First-principles data

Calculations on the gas-phase reaction HfCl4 + cyclo[CH2SiH2CH2SiH2] → Hf(CH2SiH2CH2SiH2Cl)Cl3 (second reactant: a molecular model of a carbosilane ring of two Si; surface modeled: a low-k organosilicate) with ωB97M-V//ωB97X-D3(BJ) (remark: another of the model's groups binds in the highest saddle, which may lie too low) yield a Eckart tunneling factor at the highest transition state (100 °C) of 1, a Eckart tunneling factor at the highest transition state (200 °C) of 1, a Eckart tunneling factor at the highest transition state (300 °C) of 1 and a Eckart tunneling factor at the highest transition state (400 °C) of 1.
Calculations on the gas-phase ligand-exchange reaction AlH(CH3)2 + SiCl4 → AlH(CH3)Cl + SiCl3CH3 with ωB97M-V//ωB97X-D3(BJ) yield a Eckart tunneling factor at the highest transition state (100 °C) of 1, a Eckart tunneling factor at the highest transition state (200 °C) of 1, a Eckart tunneling factor at the highest transition state (300 °C) of 1 and a Eckart tunneling factor at the highest transition state (400 °C) of 1.
Calculations on the gas-phase ligand exchange WF6 + AlCl3 → WClF5 + AlCl2F with ωB97M-V//ωB97X-D3(BJ) yield a Eckart tunneling factor at the highest transition state (100 °C) of 1, a Eckart tunneling factor at the highest transition state (200 °C) of 1, a Eckart tunneling factor at the highest transition state (300 °C) of 1 and a Eckart tunneling factor at the highest transition state (400 °C) of 1.
Calculations on the gas-phase reaction HfCpCl3 + cyclo[NHSiH2NHSiH2] → Hf(NHSiH2NHSiH2Cl)CpCl2 (second reactant: a molecular model of a silazane ring of two Si; surface modeled: silicon nitride) with ωB97M-V//ωB97X-D3(BJ) yield a Eckart tunneling factor at the highest transition state (100 °C) of 1, a Eckart tunneling factor at the highest transition state (200 °C) of 1, a Eckart tunneling factor at the highest transition state (300 °C) of 1 and a Eckart tunneling factor at the highest transition state (400 °C) of 1.
With ωB97M-V//ωB97X-D3(BJ), we obtain for the gas-phase oxidative addition Mo(CH2CHCH2)Cp(CO) + H2 → MoH2(CH2CHCH2)Cp(CO) a Eckart tunneling factor at the highest transition state (100 °C) of 1, a Eckart tunneling factor at the highest transition state (200 °C) of 1, a Eckart tunneling factor at the highest transition state (300 °C) of 1 and a Eckart tunneling factor at the highest transition state (400 °C) of 1.
Calculations on the gas-phase ligand exchange NbF5 + AlH3 → NbHF4 + AlH2F with ωB97M-V//ωB97X-D3(BJ) yield a Eckart tunneling factor at the highest transition state (100 °C) of 1, a Eckart tunneling factor at the highest transition state (200 °C) of 1, a Eckart tunneling factor at the highest transition state (300 °C) of 1 and a Eckart tunneling factor at the highest transition state (400 °C) of 1.
Calculations on the gas-phase oxidative addition WCp2 + SiH2Cl2 → WH(SiHCl2)Cp2 with ωB97M-V//ωB97X-D3(BJ) yield a Eckart tunneling factor at the highest transition state (100 °C, triplet path) of 1, a Eckart tunneling factor at the highest transition state (200 °C, triplet path) of 1, a Eckart tunneling factor at the highest transition state (300 °C, triplet path) of 1 and a Eckart tunneling factor at the highest transition state (400 °C, triplet path) of 1.
With ωB97M-V//ωB97X-D3(BJ), we obtain for the gas-phase reaction WF6 + cyclo[NHSiH2NHSiH2] → W(NHSiH2NHSiH2F)F5 (second reactant: a molecular model of a silazane ring of two Si; surface modeled: silicon nitride) a Eckart tunneling factor at the highest transition state (100 °C) of 1, a Eckart tunneling factor at the highest transition state (200 °C) of 1, a Eckart tunneling factor at the highest transition state (300 °C) of 1 and a Eckart tunneling factor at the highest transition state (400 °C) of 1.
With ωB97M-V//ωB97X-D3(BJ), we obtain for the gas-phase ligand exchange SiH3N(CH3)2 + Al(CH3)2Cl → SiH2ClN(CH3)2 + AlH(CH3)2 a Eckart tunneling factor at the highest transition state (100 °C) of 1, a Eckart tunneling factor at the highest transition state (200 °C) of 1, a Eckart tunneling factor at the highest transition state (300 °C) of 1 and a Eckart tunneling factor at the highest transition state (400 °C) of 1.
Calculations on the gas-phase conversion of Ga(C2H5)3 to Ga(NH2NH)(C2H5)2 via protonolysis by N2H4 with release of C2H6 with ωB97M-V//ωB97X-D3(BJ) yield a Eckart tunneling factor at the highest transition state (100 °C) of 7, a Eckart tunneling factor at the highest transition state (200 °C) of 3, a Eckart tunneling factor at the highest transition state (300 °C) of 2 and a Eckart tunneling factor at the highest transition state (400 °C) of 1.7.
Calculations on the gas-phase ligand-exchange reaction HfCl4 + Al(C2H5)3 → Hf(C2H5)Cl3 + Al(C2H5)2Cl with ωB97M-V//ωB97X-D3(BJ) yield a Eckart tunneling factor at the highest transition state (100 °C) of 1, a Eckart tunneling factor at the highest transition state (200 °C) of 1, a Eckart tunneling factor at the highest transition state (300 °C) of 1 and a Eckart tunneling factor at the highest transition state (400 °C) of 1.
Calculations on the gas-phase conversion of MoCl5 to Mo(CH3O)Cl4 via protonolysis by CH3OH with release of HCl with ωB97M-V//ωB97X-D3(BJ) yield a Eckart tunneling factor at the highest transition state (100 °C) of 0.90, a Eckart tunneling factor at the highest transition state (200 °C) of 0.89, a Eckart tunneling factor at the highest transition state (300 °C) of 0.90 and a Eckart tunneling factor at the highest transition state (400 °C) of 0.90.
Calculations on the gas-phase reaction SiCl(CH3)3 + Si(OH)2(OSiH3)2 → Si(CH3)3(OSi(OH)(OSiH3)2) + HCl (second reactant: a molecular model of a geminal silanol; surface modeled: silica) with ωB97M-V//ωB97X-D3(BJ) yield a Eckart tunneling factor at the highest transition state (100 °C) of 1, a Eckart tunneling factor at the highest transition state (200 °C) of 1, a Eckart tunneling factor at the highest transition state (300 °C) of 1 and a Eckart tunneling factor at the highest transition state (400 °C) of 1.
With ωB97M-V//ωB97X-D3(BJ), we obtain for the gas-phase reaction C6H5NH2 + Si(CH3)(OSiH3)3 → CH4 + Si(OSiH3)3(NHC6H5) (second reactant: a molecular model of a methyl; surface modeled: a low-k organosilicate) a Eckart tunneling factor at the highest transition state (100 °C) of 7.9, a Eckart tunneling factor at the highest transition state (200 °C) of 2.9, a Eckart tunneling factor at the highest transition state (300 °C) of 2 and a Eckart tunneling factor at the highest transition state (400 °C) of 1.6.
Calculations on the gas-phase ligand exchange MoH2Cp2 + SiH2I2 → MoHCp2I + SiH3I with ωB97M-V//ωB97X-D3(BJ) yield a Eckart tunneling factor at the highest transition state (100 °C) of 1, a Eckart tunneling factor at the highest transition state (200 °C) of 1, a Eckart tunneling factor at the highest transition state (300 °C) of 1 and a Eckart tunneling factor at the highest transition state (400 °C) of 1.
Calculations on MoOCl4 + N2H4 → Mo(NH2NH)(OH)Cl4 (addition, gas phase) with ωB97M-V//ωB97X-D3(BJ) yield a Eckart tunneling factor at the highest transition state (100 °C) of 7.9, a Eckart tunneling factor at the highest transition state (200 °C) of 3.3, a Eckart tunneling factor at the highest transition state (300 °C) of 2.2 and a Eckart tunneling factor at the highest transition state (400 °C) of 1.8.
Calculations on the gas-phase reaction HN(CH3)2 + Si(NH2)(OSiH3)3 → NH3 + Si(OSiH3)3(N(CH3)2) (second reactant: a molecular model of an amino group on oxide; surface modeled: silicon oxynitride) with ωB97M-V//ωB97X-D3(BJ) yield a Eckart tunneling factor at the highest transition state (100 °C) of 4.5, a Eckart tunneling factor at the highest transition state (200 °C) of 2.3, a Eckart tunneling factor at the highest transition state (300 °C) of 1.8 and a Eckart tunneling factor at the highest transition state (400 °C) of 1.5.
Calculations on the gas-phase protolysis Mo(CH2CHCH2)Cp(CO)2 + HCl → Mo(CH2CHCH2)Cl(CO)2 + CpH with ωB97M-V//ωB97X-D3(BJ) yield a Eckart tunneling factor at the highest transition state (100 °C) of 1, a Eckart tunneling factor at the highest transition state (200 °C) of 1, a Eckart tunneling factor at the highest transition state (300 °C) of 1 and a Eckart tunneling factor at the highest transition state (400 °C) of 1.
Calculations on the formation of MoH(CH3O)(CO)5 from Mo(CO)5 and CH3OH by gas-phase oxidative addition with ωB97M-V//ωB97X-D3(BJ) yield a Eckart tunneling factor at the highest transition state (100 °C) of 2.5, a Eckart tunneling factor at the highest transition state (200 °C) of 1.7, a Eckart tunneling factor at the highest transition state (300 °C) of 1.4 and a Eckart tunneling factor at the highest transition state (400 °C) of 1.3.
Calculations on the gas-phase ligand-exchange reaction TaBr5 + AlH3 → TaHBr4 + AlH2Br with ωB97M-V//ωB97X-D3(BJ) yield a Eckart tunneling factor at the highest transition state (100 °C) of 1, a Eckart tunneling factor at the highest transition state (200 °C) of 1, a Eckart tunneling factor at the highest transition state (300 °C) of 1 and a Eckart tunneling factor at the highest transition state (400 °C) of 1.
With ωB97M-V//ωB97X-D3(BJ), we obtain for the gas-phase ligand-exchange reaction CuI + SiH2Cl2 → CuCl + SiH2ClI a Eckart tunneling factor at the highest transition state (100 °C) of 1, a Eckart tunneling factor at the highest transition state (200 °C) of 1, a Eckart tunneling factor at the highest transition state (300 °C) of 1 and a Eckart tunneling factor at the highest transition state (400 °C) of 1.
With ωB97M-V//ωB97X-D3(BJ), we obtain for the gas-phase reaction Hf(MeCp)2(CH3)2 + SiH3OH → Hf(OSiH3)(MeCp)2(CH3) + CH4 (second reactant: a molecular model of a lone silanol, in its smallest model; surface modeled: silica) a Eckart tunneling factor at the highest transition state (100 °C) of 1.1, a Eckart tunneling factor at the highest transition state (200 °C) of 1.1, a Eckart tunneling factor at the highest transition state (300 °C) of 1 and a Eckart tunneling factor at the highest transition state (400 °C) of 1.
Calculations on the gas-phase oxygen transfer MoCl4 + N2O → MoOCl4 + N2 with ωB97M-V//ωB97X-D3(BJ) (remark: spin-contaminated) yield a Eckart tunneling factor at the highest transition state (100 °C, singlet path) of 5, a Eckart tunneling factor at the highest transition state (200 °C, singlet path) of 2.4, a Eckart tunneling factor at the highest transition state (300 °C, singlet path) of 1.8 and a Eckart tunneling factor at the highest transition state (400 °C, singlet path) of 1.5.
With ωB97M-V//ωB97X-D3(BJ), we obtain for the gas-phase reaction between WF6 and SiCl3 yielding WF5 and SiCl3F by abstraction a Eckart tunneling factor at the highest transition state (100 °C) of 1.1, a Eckart tunneling factor at the highest transition state (200 °C) of 1.1, a Eckart tunneling factor at the highest transition state (300 °C) of 1.1 and a Eckart tunneling factor at the highest transition state (400 °C) of 1.
With ωB97M-V//ωB97X-D3(BJ), we obtain for the gas-phase reaction Si(CH3)3(OCH3) + Si(OH)(NH2)3 → Si(CH3)3(OSi(NH2)3) + CH3OH (second reactant: a molecular model of a silanol on nitride; surface modeled: silicon nitride) a Eckart tunneling factor at the highest transition state (100 °C) of 1.1, a Eckart tunneling factor at the highest transition state (200 °C) of 1.1, a Eckart tunneling factor at the highest transition state (300 °C) of 1 and a Eckart tunneling factor at the highest transition state (400 °C) of 1.
With ωB97M-V//ωB97X-D3(BJ), we obtain for the gas-phase reaction Ru(cyclo[CHCHCHCHN])(EtCp) + Si(NH2)4 → Ru(EtCp)(NH2) + Si(NH2)3(cyclo[NCHCHCHCH]) (second reactant: a molecular model of an amino group; surface modeled: silicon nitride) a Eckart tunneling factor at the highest transition state (100 °C) of 1, a Eckart tunneling factor at the highest transition state (200 °C) of 1, a Eckart tunneling factor at the highest transition state (300 °C) of 1 and a Eckart tunneling factor at the highest transition state (400 °C) of 1.
With ωB97M-V//ωB97X-D3(BJ), we obtain for the gas-phase reaction Ru(tmm)(CO)2 + HOSiH2OSiH2OH → RuH(OSiH2OSiH2OH)(tmm)(CO)2 (second reactant: a molecular model of a pair of neighbouring silanols; surface modeled: silica; tmm: trimethylenemethane) a Eckart tunneling factor at the highest transition state (100 °C, singlet path) of 1, a Eckart tunneling factor at the highest transition state (200 °C, singlet path) of 1, a Eckart tunneling factor at the highest transition state (300 °C, singlet path) of 1 and a Eckart tunneling factor at the highest transition state (400 °C, singlet path) of 1.
Calculations on the gas-phase abstraction AlCl3 + H → AlCl2 + HCl with ωB97M-V//ωB97X-D3(BJ) yield a Eckart tunneling factor at the highest transition state (100 °C) of 1.3, a Eckart tunneling factor at the highest transition state (200 °C) of 1.2, a Eckart tunneling factor at the highest transition state (300 °C) of 1.1 and a Eckart tunneling factor at the highest transition state (400 °C) of 1.1.
With ωB97M-V//ωB97X-D3(BJ), we obtain for the gas-phase ligand exchange NbF5 + Si2H6 → NbHF4 + SiH3SiH2F a Eckart tunneling factor at the highest transition state (100 °C) of 1.1, a Eckart tunneling factor at the highest transition state (200 °C) of 1, a Eckart tunneling factor at the highest transition state (300 °C) of 1 and a Eckart tunneling factor at the highest transition state (400 °C) of 1.
With ωB97M-V//ωB97X-D3(BJ), we obtain for the gas-phase ligand-exchange reaction Nb(CH3O)5 + SiH2Cl2 → Nb(CH3O)4Cl + SiH2ClOCH3 a Eckart tunneling factor at the highest transition state (100 °C) of 1, a Eckart tunneling factor at the highest transition state (200 °C) of 1, a Eckart tunneling factor at the highest transition state (300 °C) of 1 and a Eckart tunneling factor at the highest transition state (400 °C) of 1.
Calculations on the gas-phase reaction MoO2Br2 + SiF(OH)(OSiH3)2 → MoO(OSiF(OSiH3)2)(OH)Br2 (second reactant: a molecular model of a silanol beside a fluoride; surface modeled: silica) with ωB97M-V//ωB97X-D3(BJ) yield a Eckart tunneling factor at the highest transition state (100 °C) of 4.4, a Eckart tunneling factor at the highest transition state (200 °C) of 2.3, a Eckart tunneling factor at the highest transition state (300 °C) of 1.8 and a Eckart tunneling factor at the highest transition state (400 °C) of 1.5.
Calculations on the gas-phase ligand-exchange reaction RuOF4 + Al(CH3)3 → RuO(CH3)F3 + Al(CH3)2F with ωB97M-V//ωB97X-D3(BJ) (ωB97X-V for some structures) yield a Eckart tunneling factor at the highest transition state (100 °C) of 1, a Eckart tunneling factor at the highest transition state (200 °C) of 1, a Eckart tunneling factor at the highest transition state (300 °C) of 1 and a Eckart tunneling factor at the highest transition state (400 °C) of 1.